Computed values

Calculations on the (1 1 0) surface of Heusler SnCo2Ti (Fm-3m) (4.2 Å thick film) with LDA yield a density of states within about 0.2 eV of the Fermi level of 1.003 states/eV per atom and a largest spin moment on one atom of 0.001 μB.
Calculations on the (1 0 0) surface of orthorhombic Zr3GeO (Cmcm) (3.5 Å thick film) with r2SCAN+D3(BJ) yield a density of states within about 0.2 eV of the Fermi level of 0.524 states/eV per atom.
With HSE06, we obtain for the (1 1 0) surface of tetragonal Sc4NiCu3 intermetallic (P4/mmm) (4.5 Å thick film) a density of states within about 0.2 eV of the Fermi level of 0.700 states/eV per atom.
With PBEsol, we obtain for the (0 1 0) surface of orthorhombic zirconium indium antimonide ZrInSb2 (Amm2) (4.0 Å thick film) a density of states within about 0.2 eV of the Fermi level of 0.780 states/eV per atom.
Calculations on the (11-20) surface of NiAs-type scandium monotelluride (6.1 Å thick film) with r2SCAN yield a density of states within about 0.2 eV of the Fermi level of 0.698 states/eV per atom.
With r2SCAN+D3(BJ), we obtain for trigonal Ti6NO2 (P-31m) a density of states within about 0.2 eV of the Fermi level of 0.624 states/eV per atom.
With HSE06, we obtain for orthorhombic AlZn2PdPt2Ti3 (Amm2) a density of states within about 0.2 eV of the Fermi level of 0.442 states/eV per atom.
With HISS, we obtain for a film with its surfaces parallel to the (010) planes of Ag5Sn intermetallic (film thickness ~9 Å, {110}-oriented with respect to the parent cubic axes) a density of states within about 0.2 eV of the Fermi level of 0.186 states/eV per atom.
Calculations on the (11-20) surface of hexagonal scandium indium selenide Sc2InSe (P6_3/mmc) (9.1 Å thick film) with HSE06 yield a density of states within about 0.2 eV of the Fermi level of 0.546 states/eV per atom.
With r2SCAN-L, we obtain for Ti2Au (I4/mmm) a density of states within about 0.2 eV of the Fermi level of 0.513 states/eV per atom and a mean Fermi velocity of 3.747 10⁵ m/s.
Calculations on a film with its surfaces parallel to the (001) planes of tantalum molybdenum boride TaMoB (film thickness ~8 Å, plane indexed on the ordered lattice, W replacing the outermost Mo atoms) with HSE06 yield a density of states within about 0.2 eV of the Fermi level of 0.444 states/eV per atom.
With r2SCAN, we obtain for the (1 1 0) surface of tetragonal Ta4NbW5 intermetallic (P4/mmm) (9.1 Å thick film) a density of states within about 0.2 eV of the Fermi level of 0.719 states/eV per atom.
Calculations on hexagonal Nb3Ti3GeSi2 (P-62m) with PBEsol yield a density of states within about 0.2 eV of the Fermi level of 0.832 states/eV per atom, a shear modulus (Hill average) of 87.80 GPa, a Young's modulus (Hill average) of 226.1 GPa, an elastic constant C11 of 290.5 GPa, an elastic constant C12 of 112.0 GPa and an elastic constant C13 of 136.7 GPa.
With MVS, we obtain for tetragonal Sr2PdAg intermetallic (P4/mmm) a density of states within about 0.2 eV of the Fermi level of 0.501 states/eV per atom and a mean Fermi velocity of 5.885 10⁵ m/s.
Calculations on Ti2MoPd (Fm-3m) with HSE06 yield a density of states within about 0.2 eV of the Fermi level of 0.318 states/eV per atom and a mean Fermi velocity of 4.379 10⁵ m/s.
Calculations on rhombohedral CuZr4C2N (R-3m) with HISS yield a density of states within about 0.2 eV of the Fermi level of 0.361 states/eV per atom.
Calculations on the (0 0 1) surface of orthorhombic lanthanum yttrium germanide LaYGe3 (Cmcm) (8.0 Å thick film) with HSE06 (remark: doubtful) yield a density of states within about 0.2 eV of the Fermi level of 0.330 states/eV per atom.
Calculations on the (1 1 0) surface of tetragonal Y2CoAl intermetallic (P4/mmm) (4.8 Å thick film) with WC yield a density of states within about 0.2 eV of the Fermi level of 1.301 states/eV per atom and a largest spin moment on one atom of 0.929 μB.
With PBEsol, we obtain for the (10-10) surface of TaAu5 (P-62m) (4.3 Å film) a density of states within about 0.2 eV of the Fermi level of 1.240 states/eV per atom.
With r2SCAN+SOC, we obtain for the (100) surface of La2Au2Ga (P4/mbm) (11.8 Å film) a density of states within about 0.2 eV of the Fermi level of 0.793 states/eV per atom.
With HSE06, we obtain for the (0 1 0) surface of orthorhombic Mg4La2PtCu intermetallic (Amm2) (8.7 Å thick film) (remark: doubtful) a density of states within about 0.2 eV of the Fermi level of 0.538 states/eV per atom.
With HSEsol, we obtain for the (1 0 0) surface of tetragonal barium arsenide Ba2As (I4/mmm) (7.4 Å thick film) a density of states within about 0.2 eV of the Fermi level of 0.492 states/eV per atom.
With HISS, we obtain for the (1 1 0) surface of tetragonal Sc2NiGa intermetallic (P4/mmm) (6.8 Å thick film) (remark: doubtful) a density of states within about 0.2 eV of the Fermi level of 0.396 states/eV per atom.
Calculations on a film with its surfaces parallel to the (10-10) planes of potassium aluminum fluoride K2AlF6 (ca. 10 Å thick, in the ordered crystal's own setting) with HSE06 yield a density of states within about 0.2 eV of the Fermi level of 0.737 states/eV per atom.
With HSEsol, we obtain for hexagonal GdCd3 intermetallic (P6_3/mmc) a density of states within about 0.2 eV of the Fermi level of 0.440 states/eV per atom, a spin polarisation near the Fermi level of -13.23 % and a largest spin moment on one atom of 7.226 μB.
Calculations on a (100) film of Mn2AlSi (about 8 Å thick (on the ordered crystal's own axes)) with r2SCAN yield a density of states within about 0.2 eV of the Fermi level of 0.334 states/eV per atom, a spin polarisation near the Fermi level of -50.68 % and a largest spin moment on one atom of 3.468 μB.
Calculations on a sheet of OsO2Cl2 (I4/mmm) (2 layers) with rMS-RPBEl (remark: doubtful) yield a density of states within about 0.2 eV of the Fermi level of 0.937 states/eV per atom and a largest spin moment on one atom of 0.000 μB.
Calculations on the (100) surface of SrAuCuSi2 (I-4m2) (8.5 Å film) with HSE06 yield a density of states within about 0.2 eV of the Fermi level of 0.315 states/eV per atom.
With r2SCAN+SOC, we obtain for the (1 1 0) surface of tetragonal calcium lanthanum sulfide CaLaS2 (P4/mmm) (14.3 Å thick film) a density of states within about 0.2 eV of the Fermi level of 0.352 states/eV per atom.
Calculations on the (1 0 0) surface of tetragonal barium magnesium platinum germanide BaMgPtGe2 (I-4m2) (8.8 Å thick film) with HSE03 yield a density of states within about 0.2 eV of the Fermi level of 0.420 states/eV per atom.
With HSE06, we obtain for the (0 1 0) surface of monoclinic La3Ni4Ga2 intermetallic (C2/m) (4.2 Å thick film) a density of states within about 0.2 eV of the Fermi level of 0.544 states/eV per atom.
Calculations on hexagonal yttrium tin carbide Y2SnC (P6_3/mmc) with EV93 yield a density of states within about 0.2 eV of the Fermi level of 0.342 states/eV per atom.